First-principles data

Task: estimate the HSE06 result for GeSi5C6 in Pmm2.
Answer: calculated smallest direct gap 2.214 eV

Task: estimate the r2SCAN result for Cu2GaAlSe4 in I-4.
Answer: calculated smallest direct gap 0.985 eV